Computed values

single gas-phase pair of neutral He and Ne atoms, ΔE = E_pair − ΣE_atom, lowest electronic state identified
functional: scalar-relativistic ωB97M-V
remark: the same calculation in r2SCAN missed its lab check on noble gases' repulsion below 80 eV
energy relative to the separated atoms at R = 1.2 Å: 4.469 eV
energy relative to the separated atoms at R = 1.3 Å: 2.915 eV
energy relative to the separated atoms at R = 1.4 Å: 1.891 eV
energy relative to the separated atoms at R = 1.5 Å: 1.220 eV
energy relative to the separated atoms at R = 1.6 Å: 0.782 eV
energy relative to the separated atoms at R = 1.8 Å: 0.315 eV

single gas-phase pair of neutral He and Cs atoms, ΔE = E_pair − ΣE_atom, lowest electronic state identified
functional: scalar-relativistic PBE0
remark: not checked against measurements
energy relative to the separated atoms at R = 0.8 Å: 70.85 eV
energy relative to the separated atoms at R = 0.9 Å: 47.63 eV
energy relative to the separated atoms at R = 1 Å: 33.17 eV
energy relative to the separated atoms at R = 1.1 Å: 23.77 eV
energy relative to the separated atoms at R = 1.2 Å: 17.35 eV
energy relative to the separated atoms at R = 1.3 Å: 12.76 eV

an isolated pair of neutral F and K atoms, lowest electronic state found, relative to the separate atoms
functional: scalar-relativistic CCSD(T)
remark: not checked against measurements
energy relative to the separated atoms at R = 0.4 Å: 814.3 eV
energy relative to the separated atoms at R = 0.45 Å: 615.9 eV
energy relative to the separated atoms at R = 0.5 Å: 466.1 eV
energy relative to the separated atoms at R = 0.6 Å: 258.5 eV
energy relative to the separated atoms at R = 0.7 Å: 145.0 eV
energy relative to the separated atoms at R = 0.8 Å: 84.13 eV

single gas-phase pair of neutral Cd and Cs atoms, ΔE = E_pair − ΣE_atom, lowest electronic state identified
functional: scalar-relativistic ωB97M-V
remark: not checked against measurements
energy relative to the separated atoms at R = 0.35 Å: 9552.1 eV
energy relative to the separated atoms at R = 0.4 Å: 6673.2 eV
energy relative to the separated atoms at R = 0.45 Å: 4829.9 eV
energy relative to the separated atoms at R = 0.5 Å: 3572.8 eV
energy relative to the separated atoms at R = 0.6 Å: 2013.9 eV
energy relative to the separated atoms at R = 0.7 Å: 1182.8 eV

an isolated pair of neutral Hf and Pt atoms, lowest electronic state found, relative to the separate atoms
functional: scalar-relativistic LDA
remark: not checked against measurements; lacks spin-orbit coupling, which matters here
energy relative to the separated atoms at R = 1.8 Å: -2.871 eV
energy relative to the separated atoms at R = 2 Å: -6.571 eV

an isolated pair of neutral Nb and Pd atoms, lowest electronic state found, relative to the separate atoms
functional: scalar-relativistic PBE0
remark: not checked against measurements
energy relative to the separated atoms at R = 1.3 Å: 43.44 eV
energy relative to the separated atoms at R = 1.4 Å: 25.83 eV
energy relative to the separated atoms at R = 1.5 Å: 14.83 eV
energy relative to the separated atoms at R = 1.6 Å: 8.011 eV
energy relative to the separated atoms at R = 1.8 Å: 1.263 eV
energy relative to the separated atoms at R = 2 Å: -1.243 eV

an isolated pair of neutral B and Al atoms, lowest electronic state found, relative to the separate atoms
functional: scalar-relativistic Hartree-Fock
remark: not checked against measurements
energy relative to the separated atoms at R = 1.3 Å: 8.046 eV
energy relative to the separated atoms at R = 1.4 Å: 4.561 eV
energy relative to the separated atoms at R = 1.5 Å: 2.165 eV
energy relative to the separated atoms at R = 1.6 Å: 0.594 eV
energy relative to the separated atoms at R = 1.8 Å: -0.920 eV

an isolated pair of neutral Mg and Fe atoms, lowest electronic state found, relative to the separate atoms
functional: scalar-relativistic LDA
remark: not checked against measurements
energy relative to the separated atoms at R = 1.6 Å: 3.878 eV
energy relative to the separated atoms at R = 1.8 Å: 1.367 eV
energy relative to the separated atoms at R = 2 Å: -0.040 eV
energy relative to the separated atoms at R = 2.2 Å: -0.664 eV
energy relative to the separated atoms at R = 2.4 Å: -0.856 eV

an isolated pair of neutral Co and Y atoms, lowest electronic state found, relative to the separate atoms
functional: scalar-relativistic PBE0
remark: not checked against measurements
energy relative to the separated atoms at R = 0.6 Å: 949.7 eV
energy relative to the separated atoms at R = 0.7 Å: 530.6 eV
energy relative to the separated atoms at R = 0.8 Å: 292.9 eV
energy relative to the separated atoms at R = 0.9 Å: 167.0 eV
energy relative to the separated atoms at R = 1 Å: 97.62 eV
energy relative to the separated atoms at R = 1.1 Å: 57.47 eV

an isolated pair of neutral Li and Zr atoms, lowest electronic state found, relative to the separate atoms
functional: scalar-relativistic r2SCAN
remark: not checked against measurements; r2SCAN's free Zr atom has a configuration that isn't the lowest in CCSD(T)
energy relative to the separated atoms at R = 0.6 Å: 175.5 eV
energy relative to the separated atoms at R = 0.7 Å: 109.3 eV
energy relative to the separated atoms at R = 0.8 Å: 70.75 eV
energy relative to the separated atoms at R = 0.9 Å: 46.47 eV
energy relative to the separated atoms at R = 1 Å: 30.56 eV
energy relative to the separated atoms at R = 1.1 Å: 20.08 eV

single gas-phase pair of neutral He and Rb atoms, ΔE = E_pair − ΣE_atom, lowest electronic state identified
functional: scalar-relativistic r2SCAN
remark: not checked against measurements
energy relative to the separated atoms at R = 0.7 Å: 76.93 eV
energy relative to the separated atoms at R = 0.8 Å: 51.34 eV
energy relative to the separated atoms at R = 0.9 Å: 35.82 eV
energy relative to the separated atoms at R = 1 Å: 25.65 eV
energy relative to the separated atoms at R = 1.1 Å: 18.55 eV
energy relative to the separated atoms at R = 1.2 Å: 13.42 eV

single gas-phase pair of neutral Ca and Br atoms, ΔE = E_pair − ΣE_atom, lowest electronic state identified
functional: scalar-relativistic LDA
remark: not checked against measurements
energy relative to the separated atoms at R = 1.2 Å: 55.55 eV
energy relative to the separated atoms at R = 1.3 Å: 37.76 eV
energy relative to the separated atoms at R = 1.4 Å: 25.53 eV
energy relative to the separated atoms at R = 1.5 Å: 16.50 eV
energy relative to the separated atoms at R = 1.6 Å: 10.03 eV
energy relative to the separated atoms at R = 1.8 Å: 2.072 eV

single gas-phase pair of neutral Nb and Ag atoms, ΔE = E_pair − ΣE_atom, lowest electronic state identified
functional: scalar-relativistic r2SCAN
remark: not checked against measurements
energy relative to the separated atoms at R = 0.3 Å: 11306.3 eV
energy relative to the separated atoms at R = 0.35 Å: 7768.0 eV
energy relative to the separated atoms at R = 0.4 Å: 5383.6 eV
energy relative to the separated atoms at R = 0.45 Å: 3806.6 eV
energy relative to the separated atoms at R = 0.5 Å: 2783.9 eV
energy relative to the separated atoms at R = 0.6 Å: 1594.8 eV

single gas-phase pair of neutral B and I atoms, ΔE = E_pair − ΣE_atom, lowest electronic state identified
functional: scalar-relativistic LDA
remark: not checked against measurements
energy relative to the separated atoms at R = 1.8 Å: -3.572 eV
energy relative to the separated atoms at R = 2 Å: -4.498 eV

single gas-phase pair of neutral H and Xe atoms, ΔE = E_pair − ΣE_atom, lowest electronic state identified
functional: scalar-relativistic CCSD(T)
remark: not checked against measurements
energy relative to the separated atoms at R = 0.05 Å: 10035.7 eV
energy relative to the separated atoms at R = 0.07 Å: 6263.0 eV
energy relative to the separated atoms at R = 0.1 Å: 3635.1 eV
energy relative to the separated atoms at R = 0.125 Å: 2519.6 eV
energy relative to the separated atoms at R = 0.15 Å: 1846.8 eV
energy relative to the separated atoms at R = 0.2 Å: 1109.5 eV

an isolated pair of neutral H and Sn atoms, lowest electronic state found, relative to the separate atoms
functional: scalar-relativistic CCSD(T)
remark: not checked against measurements
energy relative to the separated atoms at R = 0.25 Å: 660.8 eV
energy relative to the separated atoms at R = 0.3 Å: 447.8 eV
energy relative to the separated atoms at R = 0.35 Å: 310.1 eV
energy relative to the separated atoms at R = 0.4 Å: 219.0 eV
energy relative to the separated atoms at R = 0.45 Å: 157.9 eV
energy relative to the separated atoms at R = 0.5 Å: 116.4 eV

single gas-phase pair of neutral V and Hf atoms, ΔE = E_pair − ΣE_atom, lowest electronic state identified
functional: scalar-relativistic Hartree-Fock
remark: not checked against measurements; lacks spin-orbit coupling, which matters here
energy relative to the separated atoms at R = 1.6 Å: 10.47 eV
energy relative to the separated atoms at R = 1.8 Å: 5.300 eV
energy relative to the separated atoms at R = 2 Å: 3.062 eV

an isolated pair of neutral Ne and Fe atoms, lowest electronic state found, relative to the separate atoms
functional: scalar-relativistic Hartree-Fock
remark: not checked against measurements
energy relative to the separated atoms at R = 0.15 Å: 9019.4 eV
energy relative to the separated atoms at R = 0.2 Å: 5122.9 eV
energy relative to the separated atoms at R = 0.25 Å: 3199.3 eV
energy relative to the separated atoms at R = 0.3 Å: 2154.8 eV
energy relative to the separated atoms at R = 0.35 Å: 1503.2 eV
energy relative to the separated atoms at R = 0.4 Å: 1032.0 eV

single gas-phase pair of neutral Li and Pd atoms, ΔE = E_pair − ΣE_atom, lowest electronic state identified
functional: scalar-relativistic Hartree-Fock
remark: not checked against measurements
energy relative to the separated atoms at R = 1.4 Å: 4.052 eV
energy relative to the separated atoms at R = 1.5 Å: 2.532 eV
energy relative to the separated atoms at R = 1.6 Å: 1.514 eV
energy relative to the separated atoms at R = 1.8 Å: 0.361 eV

an isolated pair of neutral Sr and Au atoms, lowest electronic state found, relative to the separate atoms
functional: scalar-relativistic ωB97M-V
remark: not checked against measurements
energy relative to the separated atoms at R = 0.35 Å: 10176.3 eV
energy relative to the separated atoms at R = 0.4 Å: 7015.7 eV
energy relative to the separated atoms at R = 0.45 Å: 4930.4 eV
energy relative to the separated atoms at R = 0.5 Å: 3499.7 eV
energy relative to the separated atoms at R = 0.6 Å: 1885.3 eV
energy relative to the separated atoms at R = 0.7 Å: 1098.6 eV

single gas-phase pair of neutral O and S atoms, ΔE = E_pair − ΣE_atom, lowest electronic state identified
functional: scalar-relativistic r2SCAN
remark: not checked against measurements
energy relative to the separated atoms at R = 0.8 Å: 65.99 eV
energy relative to the separated atoms at R = 0.9 Å: 32.69 eV
energy relative to the separated atoms at R = 1 Å: 13.99 eV
energy relative to the separated atoms at R = 1.1 Å: 3.708 eV
energy relative to the separated atoms at R = 1.2 Å: -1.744 eV
energy relative to the separated atoms at R = 1.3 Å: -4.432 eV

an isolated pair of neutral O and Ba atoms, lowest electronic state found, relative to the separate atoms
functional: scalar-relativistic CCSD(T)
remark: not checked against measurements
energy relative to the separated atoms at R = 1.1 Å: 37.69 eV
energy relative to the separated atoms at R = 1.2 Å: 19.98 eV
energy relative to the separated atoms at R = 1.3 Å: 9.412 eV
energy relative to the separated atoms at R = 1.4 Å: 3.098 eV
energy relative to the separated atoms at R = 1.5 Å: -0.694 eV
energy relative to the separated atoms at R = 1.6 Å: -2.971 eV

single gas-phase pair of neutral Co and Mo atoms, ΔE = E_pair − ΣE_atom, lowest electronic state identified
functional: scalar-relativistic PBE0
remark: not checked against measurements
energy relative to the separated atoms at R = 1.2 Å: 34.83 eV
energy relative to the separated atoms at R = 1.3 Å: 19.95 eV
energy relative to the separated atoms at R = 1.4 Å: 11.25 eV
energy relative to the separated atoms at R = 1.5 Å: 6.287 eV
energy relative to the separated atoms at R = 1.6 Å: 3.453 eV
energy relative to the separated atoms at R = 1.8 Å: 1.058 eV

an isolated pair of neutral He and Mg atoms, lowest electronic state found, relative to the separate atoms
functional: scalar-relativistic CCSD(T)
remark: not checked against measurements
energy relative to the separated atoms at R = 0.6 Å: 63.82 eV
energy relative to the separated atoms at R = 0.7 Å: 40.69 eV
energy relative to the separated atoms at R = 0.8 Å: 25.90 eV
energy relative to the separated atoms at R = 0.9 Å: 16.63 eV
energy relative to the separated atoms at R = 1 Å: 10.85 eV
energy relative to the separated atoms at R = 1.1 Å: 7.250 eV